a mean-field microkinetic model on optB88-vdW//rev-vdW-DF2 (worse than guessing on published processes) predicts that PtSi thermal ALD (PtCl2(CO)2 → SiH3N(CH3)2 pulse sequence) on PtSi(011) (Si-terminated, b < a < c) (doses: 10 Pa for 2 s then 100 Pa for 10 s, with 5 s purges) (remark: this model missed its lab check; growth from the precursor alone may be false; the model has no sink for the precursor's carbon, so any that stays limits growth; some by-products' volatility is assumed; saturation is unsure, as dense layers rebuild the surface; self-limited growth; the amount may depend on the film's assumed reach) has a net growth per cycle (GPC) of Pt at 400 °C of 19 atoms/nm² and a net growth per cycle (GPC) of Si at 400 °C of 19 atoms/nm².